With DFT (PBEsol), we obtain for the (010) surface of Ta3Nb2C5 [Immm] (6.7 Å film) a surface energy of 1.79 J/m². With r2SCAN meta-GGA, we obtain for the (110) face of Sn₄Rh [Ccce] (8.3 Å thick film) a surface energy of 0.71 J/m².